Relaxed structures from a DFT study of these cases:
- a regular Si-Si bond with added H and Cl near the interface of Si4O5N2 on Si(001)
- a regular Si-Si bond near the interface of Si4O5N2 on Si(001)

They can include metastable forms and reference structures, such as a clean host or a free molecule. Learned potentials proposed many of the starting structures, and made any amorphous part.

A periodic cell (ClH7N22O54Si154, charge -2), relaxed in r2SCAN:
238
Lattice="11.5491 0 0 0 11.5491 0 -0.5436 -0.5228 28.8671" pbc="T T T"
O 10.914 7.299 0.168
O 0.406 11.337 0.266
O 3.304 11.318 0.3
Si 10.313 11.418 0.498
Si 2.207 3.555 0.65
Si 9.301 3.839 0.579
O 5.15 6.019 0.583
Si 4.569 7.528 0.645
Si 4.945 11.25 0.627
Si 5.209 3.28 0.831
Si 9.469 7.449 1.015
Si 2.272 7.584 1.012
Si 1.848 11.346 1.105
Si 9.558 1.78 1.804
O 5.559 8.074 1.815
Si 5.471 5.232 2.035
Si 1.785 5.518 2.01
Si 9.547 9.585 1.957
Si 5.485 1.45 2.129
Si 1.832 1.823 2.214
Si 9.367 5.512 2.23
Si 5.533 9.66 2.282
Si 1.816 9.422 2.372
Si 7.58 1.72 3.249
Si 11.351 1.85 3.399
Si 7.38 5.605 3.416
Si 11.396 5.555 3.417
Si 7.612 9.649 3.386
Si 3.639 5.555 3.492
Si 11.335 9.452 3.509
Si 3.689 1.722 3.616
Si 3.686 9.56 3.732
Si 7.478 3.646 4.732
Si 7.489 7.606 4.708
Si 7.575 -0.067 4.813
Si 11.367 3.697 4.847
Si 11.344 7.492 4.809
Si 11.355 11.442 4.783
Si 3.683 3.683 4.905
Si 3.682 7.505 4.869
Si 3.634 11.445 5.043
Si 9.397 7.522 6.133
Si 1.73 3.681 6.229
Si 5.625 3.679 6.211
Si 9.402 3.698 6.15
Si 1.721 7.529 6.186
Si 5.625 7.55 6.178
Si 5.646 11.425 6.217
Si 9.465 11.433 6.191
Si 1.66 11.428 6.251
Si 9.406 5.621 7.53
Si 1.695 9.467 7.533
Si 5.596 9.475 7.536
Si 9.427 9.466 7.501
Si 1.708 1.78 7.605
Si 5.604 1.772 7.582
Si 9.436 1.793 7.554
Si 1.726 5.622 7.573
Si 5.622 5.625 7.55
Si 3.661 1.755 8.917
Si 7.517 1.769 8.925
Si 11.341 1.781 8.946
Si 3.675 5.635 8.923
Si 7.516 5.627 8.939
Si 11.336 5.626 8.922
Si 3.634 9.486 8.87
Si 7.516 9.47 8.896
Si 11.338 9.476 8.9
Si 3.644 -0.171 10.274
Si 7.499 -0.166 10.276
Si 11.346 -0.164 10.294
Si 3.664 3.677 10.266
Si 7.499 3.683 10.276
Si 11.35 3.695 10.293
Si 3.635 7.591 10.266
Si 7.503 7.569 10.282
Si 11.352 7.58 10.275
Si 5.562 -0.176 11.631
Si 9.413 -0.163 11.643
Si 1.741 3.66 11.632
Si 5.576 3.689 11.636
Si 9.414 3.659 11.625
Si 5.558 7.638 11.615
Si 9.434 7.604 11.623
Si 1.74 -0.174 11.659
Si 1.722 7.561 11.661
Si 9.441 5.627 12.865
Si 5.489 5.682 12.886
Si 1.734 1.745 13.038
Si 5.571 1.733 12.985
Si 9.402 1.74 13.021
Si 1.722 5.586 12.97
Si 1.77 9.477 13.069
Si 5.611 9.522 13.086
Si 9.395 9.508 13.052
Si 7.473 5.802 14.077
Si -0.236 5.493 14.271
Si -0.221 1.69 14.385
Si 7.467 1.725 14.385
Si 3.683 1.779 14.39
Si 3.627 5.669 14.358
Si -0.211 9.463 14.364
Si 3.702 9.468 14.486
Si 7.527 9.581 14.531
Si 7.302 3.862 15.291
Si -0.243 7.451 15.521
Si 3.658 3.735 15.728
Si 7.362 7.533 15.669
Si -0.191 -0.225 15.812
Si 3.74 -0.111 15.822
Si 11.202 3.59 15.753
Si 3.673 7.52 15.854
Si 7.621 -0.034 16.046
Si 9.046 3.866 16.738
Si 5.614 4.433 16.832
Si 9.375 7.112 16.768
H 1.688 1.734 16.948
Si 1.597 7.198 16.901
Si 1.764 0.003 17.038
Si 1.681 3.378 16.951
Si 5.568 6.742 17.114
Si 5.593 -0.047 17.32
H 1.485 5.76 17.283
N 9.286 5.431 17.407
Si 9.683 -0.029 17.484
O 8.356 2.727 17.776
O 1.305 8.155 18.209
O 5.38 10.124 18.25
N 5.681 1.341 18.443
O 6.111 3.928 18.351
O 6.548 7.028 18.422
N 9.747 7.647 18.414
O 9.473 10.256 18.488
O 10.278 1.114 18.552
Si 6.953 2.576 18.6
O 1.869 3.597 18.554
Cl 3.893 5.963 18.755
Si 9.714 6.016 18.931
Si 1.858 -0.024 19.404
Si 9.395 8.947 19.434
O 11.143 5.457 19.451
N 3.579 -0.053 19.63
Si 4.442 9.987 19.591
Si 1.801 8.458 19.705
O 3.401 8.761 19.65
Si 4.565 1.36 19.798
Si 7.187 7.071 19.89
N 1.048 1.479 20.018
Si 10.869 1.328 20.062
O 7.464 2.298 20.105
Si 1.92 3.036 20.071
N 8.524 5.927 20.14
N 7.829 8.679 20.078
N 1.195 10.065 20.138
N 3.491 2.544 20.598
O 1.33 7.156 20.645
Si 0.465 5.734 20.79
O 10.394 9.043 20.771
O 7.59 -0.292 20.862
O 10.164 2.531 20.904
H 6.146 6.832 20.893
O 5.431 9.754 20.853
O 10.565 0.023 20.963
O 1.346 4.327 20.973
Si 7.034 9.757 21.11
Si -0.119 10.233 21.219
Si 7.078 1.2 21.25
N 5.398 1.203 21.352
Si 9.048 5.66 21.735
N 10.781 5.884 22.032
H 2.947 0.518 22.105
Si 3.905 1.626 22.084
Si 9.277 2.692 22.275
O 8.656 4.178 22.257
O 8.012 1.685 22.479
O 8.124 6.706 22.568
O 7.318 9.285 22.651
O 0.491 10.405 22.726
Si 7.244 7.816 23.329
O 5.657 7.418 23.373
O 10.212 2.44 23.562
O 3.965 2.059 23.659
H 1.345 4.816 23.711
Si 10.983 6.172 23.718
O 10.816 7.759 24.071
Si 1.008 10.909 24.199
H 7.091 4.391 24.325
N 0.877 5.471 24.322
O 3.236 8.085 24.34
O 2.522 -0.057 24.376
O 9.674 5.547 24.47
O 0.079 0.578 24.704
Si 4.719 7.508 24.689
Si 3.593 1.047 24.921
N 7.849 7.747 24.932
Si 10.488 1.684 24.959
N 0.89 9.491 25.146
N 7.128 4.952 25.166
Si 8.402 6.087 25.324
Si 10.915 8.763 25.347
O 4.922 0.27 25.423
O 4.615 6.021 25.369
O 9.8 9.927 25.427
Si 2.21 8.507 25.55
O 9.2 0.929 25.589
N 5.388 8.616 25.821
O 10.962 2.817 25.993
Si 1.364 5.557 25.977
Si 7.068 8.829 26.04
N 7.278 10.551 26.021
O 3.039 1.958 26.136
Si 5.749 5.14 26.165
O 1.828 7.085 26.231
Si 8.904 11.023 26.24
O 2.495 4.479 26.396
O 2.978 9.395 26.646
Si 5.938 -0.084 26.659
O 10.883 7.921 26.722
N 5.112 3.67 26.789
N 8.88 6.154 26.949
Si 3.416 3.292 27.02
N 0.017 5.269 27.014
Si 4.465 9.1 27.175
O 6.498 1.296 27.296
Si -0.387 3.632 27.365
O 6.306 6.034 27.411
Si 10.466 6.519 27.435
O 7.461 8.381 27.556
O 9.233 11.02 27.828
Si 6.093 2.751 27.931
N 5.111 10.534 27.883
Si 7.635 6.794 27.956
O 0.755 2.837 28.171
O 4.37 7.873 28.202
O 7.463 3.441 28.44
O 9.923 3.619 28.366
H 1.209 7.32 28.526
N 3.206 2.986 28.726

A periodic cell (ClH7N22O54Si154, charge -1, net moment 1 μB), relaxed in r2SCAN:
238
Lattice="11.5491 0 0 0 11.5491 0 -0.5436 -0.5228 28.8671" pbc="T T T"
O 10.913 7.301 0.17
O 0.391 11.349 0.294
O 3.301 11.324 0.318
Si 10.296 11.42 0.494
Si 2.201 3.554 0.639
Si 9.301 3.848 0.582
O 5.144 6.023 0.588
Si 4.567 7.534 0.649
Si 4.944 11.25 0.622
Si 5.208 3.283 0.824
Si 9.465 7.449 1.006
Si 2.266 7.59 1.009
Si 1.842 11.351 1.114
Si 9.555 1.788 1.811
O 5.545 8.07 1.838
Si 5.465 5.237 2.035
Si 1.783 5.523 2.005
Si 9.542 9.583 1.957
Si 5.481 1.455 2.131
Si 1.83 1.828 2.221
Si 9.363 5.521 2.235
Si 5.524 9.662 2.286
Si 1.81 9.424 2.374
Si 7.576 1.72 3.262
Si 11.347 1.857 3.407
Si 7.375 5.609 3.419
Si 11.396 5.557 3.418
Si 7.605 9.654 3.388
Si 3.634 5.558 3.494
Si 11.329 9.456 3.509
Si 3.687 1.723 3.623
Si 3.677 9.566 3.737
Si 7.481 3.651 4.73
Si 7.483 7.611 4.704
Si 7.569 -0.066 4.818
Si 11.344 7.496 4.804
Si 11.35 11.447 4.782
Si 3.682 3.686 4.905
Si 11.367 3.703 4.851
Si 3.683 7.508 4.865
Si 3.627 11.449 5.048
Si 9.395 7.527 6.128
Si 9.462 -0.107 6.192
Si 1.731 3.682 6.231
Si 5.624 3.675 6.206
Si 9.402 3.702 6.153
Si 1.721 7.53 6.181
Si 5.622 7.553 6.178
Si 5.642 11.428 6.221
Si 1.653 -0.114 6.253
Si 5.629 5.625 7.548
Si 9.403 5.627 7.536
Si 1.693 9.471 7.53
Si 5.597 9.477 7.543
Si 9.428 9.47 7.502
Si 1.704 1.784 7.61
Si 5.603 1.776 7.587
Si 9.434 1.799 7.562
Si 1.728 5.626 7.575
Si 3.659 1.76 8.92
Si 7.514 1.776 8.932
Si 3.679 5.633 8.915
Si 7.515 5.625 8.943
Si 11.336 5.631 8.924
Si 3.632 9.492 8.866
Si 7.518 9.473 8.896
Si 11.339 9.479 8.896
Si 11.34 1.786 8.953
Si 3.643 -0.167 10.271
Si 7.501 -0.159 10.273
Si 11.35 -0.161 10.293
Si 3.663 3.682 10.268
Si 7.501 3.69 10.287
Si 11.347 3.698 10.297
Si 3.64 7.594 10.256
Si 7.505 7.569 10.28
Si 11.353 7.585 10.272
Si 5.564 -0.17 11.629
Si 9.415 -0.16 11.638
Si 1.743 3.667 11.638
Si 5.573 3.693 11.644
Si 9.417 3.658 11.635
Si 5.558 7.639 11.618
Si 9.437 7.597 11.626
Si 1.741 -0.17 11.664
Si 1.725 7.564 11.657
Si 9.448 5.625 12.88
Si 5.489 5.689 12.895
Si 5.571 1.735 12.992
Si 9.417 1.735 13.025
Si 1.737 1.75 13.041
Si 1.722 5.594 12.972
Si 9.39 9.506 13.036
Si 1.774 9.479 13.07
Si 5.613 9.526 13.083
Si 7.475 5.81 14.078
Si -0.228 5.497 14.286
Si -0.221 9.468 14.341
Si -0.21 1.689 14.398
Si 7.476 1.724 14.379
Si 3.686 1.794 14.398
Si 3.621 5.686 14.361
Si 3.713 9.483 14.483
Si 7.531 9.581 14.522
Si 7.316 3.863 15.282
Si -0.241 7.468 15.517
Si 3.646 3.752 15.728
Si 7.362 7.539 15.673
Si -0.171 -0.237 15.811
Si 3.73 -0.1 15.818
Si 11.226 3.592 15.763
Si 3.675 7.543 15.855
Si 7.621 -0.03 16.043
Si 9.059 3.868 16.734
Si 5.621 4.429 16.815
Si 9.379 7.115 16.772
Si 1.595 7.209 16.904
H 1.723 1.767 16.957
Si 1.701 3.3 16.97
Si 5.557 6.738 17.124
Si 1.773 11.229 17.052
H 1.497 5.76 17.225
Si 5.587 -0.045 17.312
N 9.3 5.433 17.402
Si 9.692 -0.036 17.477
O 8.354 2.727 17.757
O 1.285 8.098 18.247
O 5.374 10.12 18.231
O 6.112 3.926 18.333
N 5.679 1.341 18.432
O 6.573 7.014 18.406
N 9.75 7.647 18.412
O 10.27 1.115 18.538
O 9.472 10.25 18.477
Si 6.954 2.573 18.59
O 1.877 3.637 18.561
Cl 3.922 5.981 18.716
Si 9.726 6.016 18.932
Si 1.856 -0.041 19.389
Si 9.397 8.947 19.434
O 11.155 5.465 19.454
N 3.579 -0.056 19.617
O 3.401 8.753 19.636
Si 4.439 9.984 19.578
Si 1.803 8.446 19.726
Si 4.563 1.357 19.792
Si 7.195 7.066 19.883
Si 10.874 1.327 20.046
N 1.052 1.474 19.986
O 7.468 2.294 20.093
Si 1.921 3.035 20.062
N 8.532 5.924 20.137
N 7.829 8.675 20.072
N 1.204 10.053 20.161
N 3.492 2.54 20.592
O 1.348 7.144 20.676
Si 0.473 5.727 20.8
O 10.391 9.044 20.772
O 5.43 9.75 20.838
O 7.59 -0.297 20.852
O 10.569 0.022 20.945
O 10.171 2.529 20.892
H 6.146 6.824 20.876
O 1.345 4.316 20.983
Si 7.032 9.754 21.101
Si 7.081 1.196 21.24
Si -0.12 10.233 21.223
N 5.401 1.201 21.343
Si 9.051 5.655 21.734
N 10.782 5.881 22.036
H 2.953 0.511 22.102
Si 3.907 1.623 22.076
Si 9.283 2.686 22.264
O 8.661 4.171 22.254
O 8.019 1.679 22.467
O 8.121 6.696 22.57
O 7.313 9.28 22.644
O 0.468 10.417 22.738
Si 7.242 7.812 23.323
O 5.654 7.415 23.374
O 10.216 2.432 23.554
O 3.965 2.057 23.655
H 1.357 4.828 23.711
Si 10.983 6.17 23.719
O 10.814 7.756 24.077
Si 1.001 10.914 24.205
H 7.089 4.392 24.327
N 0.878 5.471 24.327
O 3.233 8.088 24.345
O 2.518 -0.056 24.378
O 9.676 5.544 24.477
O 0.081 0.582 24.731
Si 4.716 7.508 24.687
Si 3.59 1.049 24.915
N 7.846 7.746 24.93
Si 10.482 1.686 24.957
N 7.127 4.95 25.17
N 0.888 9.494 25.152
Si 8.402 6.087 25.32
Si 10.914 8.763 25.348
O 4.918 0.273 25.427
O 4.611 6.023 25.374
O 9.796 9.925 25.432
O 9.191 0.931 25.585
Si 2.207 8.509 25.553
N 5.386 8.615 25.824
O 10.936 2.824 25.998
Si 1.363 5.561 25.978
Si 7.067 8.829 26.036
N 7.274 10.552 26.024
O 3.038 1.961 26.134
Si 5.747 5.143 26.163
O 1.828 7.088 26.241
Si 8.9 11.025 26.234
O 2.494 4.484 26.409
Si 5.936 -0.082 26.655
O 10.881 7.926 26.728
O 2.974 9.393 26.657
N 5.111 3.672 26.793
Si 3.415 3.293 27.015
N 0.018 5.273 27.021
N 8.878 6.154 26.951
Si 4.465 9.101 27.174
O 6.496 1.295 27.306
Si -0.393 3.638 27.364
O 6.3 6.031 27.418
Si 10.464 6.522 27.433
O 7.458 8.382 27.557
O 9.226 11.029 27.828
Si 6.094 2.754 27.925
Si 7.631 6.795 27.949
N 5.108 10.537 27.886
O 0.744 2.831 28.171
O 4.379 7.886 28.219
O 9.931 3.636 28.389
O 7.461 3.441 28.451
H 1.204 7.325 28.524
N 3.203 2.985 28.729

A periodic cell (ClH7N22O54Si154), relaxed in r2SCAN:
238
Lattice="11.5491 0 0 0 11.5491 0 -0.5436 -0.5228 28.8671" pbc="T T T"
O 10.908 7.291 0.161
O 0.397 11.349 0.296
O 3.307 11.324 0.321
Si 10.303 11.413 0.492
Si 9.296 3.842 0.583
O 5.155 6.02 0.594
Si 4.947 11.242 0.63
Si 2.201 3.555 0.65
Si 4.571 7.528 0.656
Si 5.209 3.283 0.829
Si 9.463 7.442 1.001
Si 2.27 7.59 1.006
Si 1.848 11.351 1.115
Si 9.559 1.783 1.809
O 5.545 8.066 1.848
Si 5.473 5.236 2.041
Si 1.785 5.527 2.006
Si 9.548 9.577 1.952
Si 5.487 1.453 2.133
Si 1.837 1.826 2.227
Si 9.366 5.518 2.234
Si 5.528 9.659 2.292
Si 1.817 9.424 2.373
Si 7.583 1.721 3.261
Si 11.352 1.859 3.405
Si 7.383 5.613 3.421
Si 11.401 5.561 3.414
Si 7.614 9.656 3.385
Si 3.639 5.563 3.493
Si 11.336 9.458 3.504
Si 3.696 1.726 3.625
Si 3.682 9.57 3.74
Si 7.493 3.655 4.728
Si 7.494 7.617 4.702
Si 7.58 -0.063 4.816
Si 11.378 3.709 4.845
Si 11.355 7.5 4.798
Si 11.361 11.45 4.776
Si 3.691 3.693 4.901
Si 3.692 7.513 4.864
Si 3.639 11.453 5.05
Si 9.416 3.712 6.146
Si 9.409 7.535 6.121
Si 1.663 -0.107 6.25
Si 9.476 -0.1 6.187
Si 1.741 3.692 6.225
Si 5.634 3.685 6.199
Si 1.731 7.538 6.177
Si 5.633 7.562 6.174
Si 5.656 11.435 6.22
Si 5.642 5.635 7.54
Si 9.42 5.638 7.528
Si 1.707 9.478 7.525
Si 5.614 9.484 7.542
Si 9.449 9.477 7.493
Si 1.719 1.795 7.602
Si 5.618 1.789 7.578
Si 9.456 1.812 7.552
Si 1.741 5.636 7.569
Si 3.675 1.772 8.909
Si 7.535 1.801 8.913
Si 11.361 1.799 8.947
Si 3.693 5.645 8.908
Si 7.531 5.642 8.928
Si 11.352 5.644 8.919
Si 3.646 9.501 8.861
Si 7.544 9.483 8.887
Si 11.355 9.49 8.893
Si 7.53 -0.135 10.24
Si 3.657 -0.153 10.258
Si -0.178 -0.147 10.287
Si -0.177 3.713 10.29
Si 3.683 3.694 10.256
Si 7.524 3.714 10.273
Si -0.175 7.597 10.27
Si 3.656 7.606 10.252
Si 7.531 7.578 10.273
Si 5.598 -0.144 11.583
Si 9.429 -0.119 11.621
Si 1.769 3.678 11.633
Si 5.598 3.713 11.625
Si 9.44 3.684 11.623
Si 9.46 7.609 11.626
Si 5.582 7.661 11.605
Si 1.759 -0.158 11.66
Si 1.744 7.578 11.658
Si 9.513 5.636 12.889
Si 5.52 5.71 12.879
Si 5.605 1.746 12.952
Si 1.746 1.764 13.036
Si 9.426 1.774 13.018
Si 1.76 5.603 12.971
Si 9.394 9.543 13.002
Si 5.644 9.569 13.042
Si 1.795 9.492 13.07
Si 7.52 5.788 14.048
Si 3.724 1.774 14.345
Si -0.163 5.462 14.321
Si -0.233 9.485 14.306
Si -0.21 1.712 14.393
Si 7.481 1.726 14.371
Si 3.662 5.689 14.358
Si 3.772 9.519 14.451
Si 7.543 9.642 14.5
Si 7.337 3.861 15.276
Si -0.193 7.47 15.478
Si 7.512 7.564 15.59
Si 3.71 3.711 15.666
Si -0.229 -0.21 15.775
Si 3.732 -0.07 15.798
Si -0.279 3.56 15.836
Si 3.783 7.579 15.824
Si 7.604 -0.008 16.065
H 1.738 9.581 16.363
Si 1.664 8.115 16.691
Si 9.057 3.849 16.754
Si 5.64 4.444 16.805
Si 9.464 7.104 16.781
H 1.633 1.668 16.885
Si 1.711 0.141 17.001
Si 1.817 3.678 17.042
Si 5.767 6.808 16.954
Si 5.556 -0.029 17.321
N 9.263 5.432 17.387
Si 9.674 -0.039 17.488
Cl 2.002 5.67 17.732
O 8.299 2.755 17.793
O 5.327 10.106 18.196
O 1.195 8.213 18.254
O 6.044 3.947 18.352
N 9.751 7.615 18.427
N 5.642 1.336 18.468
O 2.191 3.124 18.531
O 6.264 6.976 18.513
O 9.489 10.216 18.457
O 10.252 1.101 18.562
Si 6.897 2.589 18.628
Si 9.657 5.984 18.938
Si 1.822 -0.057 19.42
Si 9.386 8.926 19.432
O 11.055 5.372 19.461
N 3.546 -0.111 19.622
O 3.374 8.669 19.574
Si 4.407 9.929 19.55
Si 1.753 8.445 19.735
Si 4.543 1.293 19.848
Si 7.118 7.055 19.894
N 7.795 8.652 20.017
Si 10.831 1.289 20.089
N 1.008 1.403 20.092
O 7.409 2.308 20.129
Si 1.944 2.902 20.112
N 8.448 5.899 20.123
N 1.188 10.043 20.194
O 1.308 7.093 20.61
N 3.487 2.448 20.71
O 7.578 -0.324 20.799
O 1.34 4.273 20.85
Si 0.427 5.673 20.762
O 10.37 9.013 20.775
O 5.407 9.69 20.798
O 10.137 2.505 20.913
H 6.122 6.842 20.944
O 10.497 -0.025 20.96
Si 7.011 9.732 21.067
Si 7.074 1.157 21.248
Si -0.156 10.213 21.25
N 5.402 1.102 21.381
Si 9.009 5.629 21.725
N 10.757 5.839 22.015
H 3.013 0.371 22.17
Si 3.924 1.517 22.152
O 8.614 4.148 22.245
Si 9.253 2.668 22.286
O 8.014 1.628 22.474
O 8.107 6.693 22.553
O 7.305 9.263 22.605
O 0.444 10.402 22.752
Si 7.229 7.807 23.318
O 5.642 7.416 23.372
O 10.19 2.441 23.574
O 3.962 2.007 23.703
H 1.261 4.711 23.749
Si 10.968 6.15 23.705
O 10.813 7.739 24.055
Si 0.981 10.899 24.225
H 7.067 4.384 24.318
N 0.864 5.452 24.312
O 3.225 8.087 24.345
O 2.497 -0.082 24.42
O 9.653 5.532 24.453
O 0.063 0.577 24.721
Si 4.705 7.502 24.691
N 7.84 7.739 24.92
Si 3.575 1.01 24.967
Si 10.467 1.679 24.97
N 7.11 4.943 25.159
N 0.873 9.475 25.158
Si 8.388 6.074 25.314
Si 10.899 8.742 25.336
O 4.598 6.014 25.37
O 9.788 9.911 25.416
O 4.907 0.234 25.454
O 9.179 0.918 25.59
Si 2.198 8.498 25.557
N 5.38 8.604 25.827
O 10.935 2.809 26.009
Si 1.352 5.542 25.969
Si 7.061 8.817 26.037
N 7.272 10.538 26.029
O 3.029 1.931 26.177
Si 5.734 5.133 26.16
O 1.813 7.069 26.223
Si 8.898 11.007 26.234
O 2.48 4.459 26.391
Si 5.939 -0.1 26.674
O 10.863 7.902 26.711
O 2.966 9.373 26.666
N 5.102 3.66 26.791
N 8.868 6.133 26.942
Si 3.407 3.283 27.025
N 0.013 5.257 27.019
Si 4.461 9.089 27.18
O 6.492 1.285 27.313
Si -0.394 3.625 27.374
O 6.292 6.021 27.412
Si 10.454 6.502 27.425
O 7.46 8.365 27.552
O 9.235 11.009 27.824
Si 6.089 2.747 27.926
Si 7.625 6.778 27.945
N 5.112 10.519 27.899
O 0.742 2.822 28.184
O 4.383 7.874 28.224
O 9.928 3.63 28.393
O 7.457 3.435 28.451
H 1.206 7.323 28.521
N 3.201 2.994 28.741

A periodic cell (ClH7N22O54Si154, charge +1, net moment 1 μB), relaxed in r2SCAN:
238
Lattice="11.5491 0 0 0 11.5491 0 -0.5436 -0.5228 28.8671" pbc="T T T"
O 10.917 7.296 0.17
O 0.402 11.342 0.314
O 3.314 11.321 0.343
Si 10.306 11.416 0.495
Si 2.203 3.55 0.642
Si 9.301 3.846 0.576
O 5.161 6.019 0.597
Si 4.959 11.253 0.623
Si 4.585 7.531 0.653
Si 5.207 3.278 0.817
Si 9.471 7.443 1.002
Si 2.283 7.579 1.01
Si 1.853 11.344 1.125
Si 9.566 1.785 1.816
O 5.567 8.068 1.841
Si 5.481 5.228 2.038
Si 1.798 5.517 2.022
Si 9.553 9.574 1.963
Si 5.499 1.457 2.139
Si 1.842 1.825 2.237
Si 9.379 5.516 2.238
Si 5.543 9.656 2.294
Si 1.825 9.407 2.384
Si 7.594 1.711 3.268
Si 11.359 1.85 3.412
Si 11.41 5.546 3.423
Si 7.394 5.594 3.423
Si 7.624 9.645 3.397
Si 3.654 5.542 3.501
Si 11.342 9.448 3.511
Si 3.706 1.713 3.627
Si 3.694 9.553 3.742
Si 7.505 3.64 4.739
Si 7.506 7.6 4.708
Si 7.593 -0.075 4.825
Si 11.367 7.486 4.81
Si 11.372 11.436 4.788
Si 3.708 3.674 4.919
Si 11.387 3.695 4.862
Si 3.708 7.494 4.873
Si 3.654 11.434 5.056
Si 9.417 7.517 6.131
Si 1.756 3.669 6.236
Si 5.654 3.656 6.217
Si 9.425 3.689 6.162
Si 1.745 7.519 6.183
Si 5.648 7.538 6.182
Si 5.67 11.414 6.228
Si 9.486 11.43 6.197
Si 1.678 11.422 6.255
Si 9.432 5.616 7.539
Si 1.724 9.457 7.533
Si 5.627 9.461 7.548
Si 9.458 9.459 7.505
Si 1.738 1.769 7.613
Si 5.64 1.756 7.601
Si 9.469 1.785 7.568
Si 1.756 5.614 7.577
Si 5.657 5.61 7.553
Si 3.693 1.738 8.923
Si 7.558 1.749 8.945
Si 3.709 5.617 8.916
Si 7.546 5.613 8.947
Si 11.366 5.617 8.924
Si 3.663 9.475 8.869
Si 7.549 9.459 8.899
Si 11.37 9.465 8.896
Si 11.377 1.765 8.953
Si -0.16 -0.178 10.295
Si 7.545 -0.187 10.292
Si -0.159 3.681 10.289
Si 3.697 3.663 10.263
Si 7.542 3.673 10.283
Si -0.159 7.57 10.27
Si 3.674 7.577 10.255
Si 7.545 7.558 10.282
Si 3.676 11.362 10.277
Si 5.597 -0.175 11.635
Si 1.782 3.64 11.636
Si 9.464 3.63 11.626
Si 5.613 3.671 11.632
Si 5.596 7.638 11.614
Si 9.48 7.583 11.632
Si 1.773 -0.193 11.671
Si 9.468 -0.201 11.657
Si 1.76 7.542 11.656
Si 9.521 5.6 12.861
Si 5.542 5.675 12.862
Si 1.756 1.727 13.045
Si 5.585 1.732 13
Si 9.43 1.71 13.016
Si 1.765 5.568 12.963
Si 1.811 9.45 13.071
Si 5.656 9.523 13.085
Si 9.479 9.467 13.079
Si 7.541 5.758 14.037
Si -0.174 5.429 14.298
Si 3.685 5.659 14.329
Si -0.205 1.604 14.381
Si 7.493 1.703 14.383
Si 3.695 1.773 14.414
Si -0.125 9.357 14.427
Si 3.746 9.489 14.474
Si 7.584 9.618 14.515
Si 7.321 3.843 15.277
Si -0.01 7.332 15.629
Si 7.593 7.536 15.569
Si 11.194 3.486 15.742
Si 3.658 3.748 15.73
Si 3.741 -0.114 15.831
Si 3.838 7.532 15.804
Si -0.176 11.26 15.82
Si 7.627 -0.024 16.073
Si 9.047 3.848 16.753
Si 5.637 4.452 16.806
Si 9.54 7.076 16.782
Si 5.839 6.805 16.924
H 1.712 1.633 16.964
Si 1.636 3.876 16.962
H 1.349 5.434 16.964
Si 1.745 0.127 17.058
Si 1.918 7.112 17.102
Si 5.579 -0.036 17.341
N 9.312 5.412 17.406
Si 9.692 -0.046 17.496
O 8.307 2.745 17.783
O 1.323 8.159 18.216
O 6.065 3.97 18.346
O 5.347 10.132 18.254
N 5.643 1.366 18.438
N 9.751 7.629 18.427
O 10.261 1.112 18.546
O 1.819 3.483 18.517
O 6.369 6.996 18.462
O 9.47 10.23 18.474
Si 6.905 2.605 18.619
Cl 3.276 6.03 18.555
Si 9.688 5.998 18.954
Si 1.827 -0.017 19.433
O 11.132 5.456 19.447
Si 9.378 8.935 19.442
N 3.55 -0.056 19.638
Si 4.419 9.99 19.611
O 3.378 8.758 19.677
Si 4.531 1.362 19.808
Si 1.772 8.477 19.751
Si 7.139 7.068 19.887
N 7.792 8.672 20.04
Si 10.834 1.324 20.075
N 1.013 1.468 20.052
O 7.413 2.327 20.118
Si 1.883 3.018 20.071
N 8.477 5.916 20.132
N 1.155 10.07 20.146
N 3.464 2.553 20.589
O 1.279 7.177 20.668
O 7.557 -0.284 20.824
Si 0.436 5.735 20.805
O 10.358 9.039 20.782
O 10.124 2.532 20.898
O 1.328 4.331 20.946
H 6.113 6.829 20.902
O 5.415 9.747 20.858
O 10.513 0.013 20.956
Si 7.021 9.761 21.098
Si -0.16 10.236 21.237
Si 7.048 1.202 21.252
N 5.366 1.202 21.353
Si 9.011 5.652 21.741
N 10.747 5.876 22.03
H 2.907 0.542 22.107
Si 3.878 1.638 22.093
Si 9.247 2.688 22.281
O 8.618 4.171 22.256
O 7.989 1.671 22.477
O 8.096 6.712 22.556
O 7.33 9.29 22.631
O 0.463 10.416 22.731
Si 7.235 7.83 23.329
O 5.647 7.443 23.372
O 10.191 2.441 23.561
O 3.952 2.064 23.667
H 1.262 4.736 23.739
Si 10.965 6.17 23.719
O 10.811 7.755 24.075
Si 0.996 10.916 24.204
H 7.078 4.391 24.333
N 0.864 5.468 24.314
O 3.229 8.104 24.345
O 2.514 -0.058 24.376
O 9.653 5.546 24.462
O 0.074 0.589 24.709
Si 4.709 7.521 24.689
Si 3.582 1.045 24.924
N 7.841 7.753 24.932
Si 10.478 1.689 24.959
N 7.115 4.956 25.17
N 0.881 9.498 25.15
Si 8.389 6.089 25.322
Si 10.909 8.764 25.348
O 4.915 0.273 25.429
O 4.603 6.034 25.373
O 9.792 9.928 25.428
O 9.193 0.936 25.599
Si 2.2 8.514 25.553
N 5.383 8.622 25.83
O 10.952 2.825 25.993
Si 1.354 5.559 25.967
Si 7.064 8.833 26.044
N 7.276 10.555 26.031
O 3.031 1.952 26.147
Si 5.736 5.151 26.162
O 1.814 7.087 26.224
Si 8.902 11.026 26.237
O 2.482 4.478 26.402
Si 5.937 -0.078 26.654
O 10.875 7.928 26.728
O 2.964 9.387 26.67
N 5.102 3.677 26.793
Si 3.408 3.293 27.01
N 0.015 5.272 27.02
N 8.873 6.154 26.951
Si 4.46 9.104 27.177
O 6.498 1.3 27.303
Si -0.395 3.638 27.361
O 6.293 6.035 27.42
Si 10.461 6.521 27.429
O 7.457 8.383 27.565
O 9.237 11.022 27.833
Si 6.09 2.757 27.918
Si 7.627 6.795 27.948
N 5.107 10.542 27.889
O 0.732 2.832 28.188
O 4.383 7.894 28.231
O 9.918 3.628 28.372
O 7.447 3.445 28.47
H 1.215 7.308 28.527
N 3.2 2.985 28.733
